Calculated properties

the gas-phase dissociative ionization e⁻ + Hf(iPr)(OMe)3 → Hf(OMe)3⁺ + iPr + 2 e⁻ was studied in ωB97M-V//ωB97X-D3(BJ) (remark: not checked against measurements), where its thermodynamic energy threshold E$_{thr}$ at 0 K equals 8.93 eV.
Within r2SCAN-D4//ωB97X-D3(BJ), the ionizing collision of an electron with a free SbHF molecule producing SbH + F⁺ + 2e (remark: not checked against measurements) is found to have a thermodynamic energy threshold E$_{thr}$ at 0 K of 21.73 eV.
the gas-phase dissociative electron attachment e⁻ + PhNHMe → C7H8N (SMILES C[N]c1ccccc1) + H⁻ (parent molecule: N-methylaniline) was studied in PBE0-D3(BJ)//ωB97X-D3(BJ) (remark: not checked against measurements), where its thermodynamic energy threshold E$_{thr}$ at 0 K equals 3.07 eV.
the gas-phase dissociative electron attachment e⁻ + SiH(NEt2) → SiH + NEt2⁻ was studied in PBE0-D3(BJ)//ωB97X-D3(BJ) (remark: not checked against measurements), where its thermodynamic energy threshold E$_{thr}$ at 0 K equals 3.31 eV.